[r²SCAN] LaGaAl3 in #107, (100) surface plane, 6.4-Å-thick slab: average nearest-neighbor distance ⟨dNN⟩ = 2.750 Å, z_max − z_min of the slab's atomic positions = 4.562 Å, minimum nearest-neighbour distance = 2.552 Å
[HSE] Ti2Ni3Si4 in #64, (110) surface plane, 7.0-Å-thick slab: calculated band gap = 0.0 eV
[Stillinger-Weber (force field)] Cd4ZnTe5 in I-4: bulk elastic modulus = 45 GPa
[HSE12s] NaBaTa2O6 in C2/m, C substituting for O (site 2 of 2), 1 in 18: average DOS within approximately ±0.4 eV of the Fermi level = 0.114 states/eV per atom
[HSE12] Zn2Sn2NAs3 in #5, Si on the As site (site 1 of 2), 1/12 substitution: calculated largest spacing between adjacent energy levels near the Fermi level = 0.287 eV, calculated E_LUMO − E_HOMO = 0.287 eV, net spin magnetization integrated over the cell = 1 μ_B, largest single-site spin moment (m_max) = 0.281 μ_B
[LDA] BaPdO3 in #186, (10-10) surface plane, 14.7-Å-thick slab: CBM depth below vacuum = 2.3 eV
[HSE] vanadium monoselenide in #63: calculated largest spacing between adjacent energy levels near the Fermi level = 2.462 eV, calculated E_LUMO − E_HOMO = 2.462 eV, largest single-site spin moment (m_max) = 2.561 μ_B
[BEEF-vdW] Ca2WO5 in #5, (001) surface plane, 16.1-Å-thick slab (remark: doubtful: it includes the strain energy of another functional's geometry): surface energy per unit area = 0.7 J/m2
[HSE] Pt5Al in P4/mmm, neutral Pt vacancy (site 2 of 3), 54-atom cell: average DOS within approximately ±0.4 eV of the Fermi level = 0.705 states/eV per atom
[HSE] Au7CdInGa2 in C2: average DOS within approximately ±0.4 eV of the Fermi level = 0.257 states/eV per atom
[r²SCAN] BaIn3Bi in #107: average DOS within approximately ±0.2 eV of the Fermi level = 0.378 states/eV per atom, elastic tensor component C11 = 36.24 GPa, elastic tensor component C12 = 38.10 GPa, elastic tensor component C13 = 28.70 GPa, elastic tensor component C33 = 48.93 GPa, elastic tensor component C44 = -2.82 GPa
[HSEsol+SOC] LaIrGe in #198, (001) surface plane, 12.9-Å-thick slab (remark: doubtful: it includes the strain energy of another functional's geometry): surface energy per unit area = 1.5 J/m2
[HSE] Ge2N2O in #8, Sn on the Ge site, 1/12 substitution: calculated largest spacing between adjacent energy levels near the Fermi level = 4.148 eV, calculated E_LUMO − E_HOMO = 4.148 eV
[MS-PBEl] SnSi2Ge3 in #4, Nb on the Sn site, 1/4 substitution: net spin magnetization integrated over the cell = 1 μ_B, largest single-site spin moment (m_max) = 0.718 μ_B
[PET-MAD-S 1.6 (machine-learned potential)] AuAg4Sn in #2: volume per atom = 18 Å^3/atom
[r²SCAN+D3(BJ)] bismuth telluride in #62, two-dimensional crystal, thickness of 2 layers: mh* (harmonic average over directions) = 0.699 m0
[HSE] Ti4IrCu in #123, (110) surface plane, 6.4-Å-thick slab: calculated band gap = 0.0 eV
[HSE] Sc2InAlC in #123: elastic tensor component C33 = 194.6 GPa, elastic tensor component C44 = 107.2 GPa, Hill-averaged Poisson ratio = 0.187
[AM05] MnIn in #123: net magnetization = 1.4 μB/atom
[HSE12] Zr2Pt2Ga in #15, (010) surface plane, 11.2-Å-thick slab: work function φ = 3.7 eV
[r²SCAN] Ti6CoIn2 in #189, Pb on the In site, 1/6 substitution: substitution energy = 0.0 eV
[rVV10] TlHCl2 in #11, two-dimensional crystal, thickness of 3 layers: energy of cleavage = 0.2 J/m2
[WC] TiAg2Cu3Al4 in #8, (010) surface plane, 6.2-Å-thick slab: work function φ = 4.1 eV
[r²SCAN] Cs2SnCl6 in P-3m1, (10-10) surface, 18.7 Å film: ionization potential (IP) = 6.6 eV
[GGA-PBEsol] Fe2NiSn3 in Cmmm: volume per atom = 17 Å^3/atom
[LDA] MgV4S8 in #216, (001) surface plane, 9.7-Å-thick slab: calculated band gap = 0.0 eV
[SevenNet-l3i5 (machine-learned potential)] BaZn2Al in #166 (remark: without LO-TO splitting): ω_max(Γ) = 209 cm^-1
[r²SCAN+SOC] TaRh2Zn in #139, Cu on the Zn site, 1/8 substitution (remark: doubtful: it includes the strain energy of another functional's geometry): substitution energy = 0.5 eV
[vdW-DF2] Zr10Mo10B2C13 in #1, dopant pair: middle (remark: doubtful: it includes the strain energy of another functional's geometry): pair interaction energy E_int (negative values indicate attraction) = 0.309 eV
[r²SCAN] Pd5HgAs in #123: average DOS within approximately ±0.4 eV of the Fermi level = 0.396 states/eV per atom
[HSE] Mg2Rh5B2Ge in #127, Al on the Ge site, 1/4 substitution: substitution energy = -0.9 eV
[HSE] Hg3Zn5S5Se3 in #156, I on the Se site (next to 4 Hg), 1/9 substitution: calculated E_LUMO − E_HOMO = 0.000 eV